Simulation summary

Task: estimate the B3LYP-D4/C-PCM with no outer waters result for [CeF₃(OH)(H₂O)₂]⁻ in aqueous solution (roughly octahedral, doublet).
Answer: shortest bond length from Ce to F 2.230 Å, longest bond length from Ce to F 2.241 Å, bond length from Ce to hydroxide 2.449 Å, shortest bond length from Ce to water 2.845 Å and longest bond length from Ce to water 2.870 Å